## alpha-quartz SiO2 (P3221), Ge on Si's site next to interstitial Cu, in its lowest form at each charge
HSE06 results
remark: energies and stresses disagree on it; not checked against measurements
dε(+2/+1)/dP, referenced to the VBM: 62 meV/GPa
linear pressure coefficient of E_CBM − ε(+2/+1): 43 meV/GPa

## rhombohedral LaAlO3, Sc dopant on an Al site, lowest-energy structure taken separately for each charge
DD-r2SCAN results
remark: rough, as the host's stress is far from linear; not checked against measurements
dε(+1/0)/dP, referenced to the VBM: -5 meV/GPa
linear pressure coefficient of E_CBM − ε(+1/0): -3 meV/GPa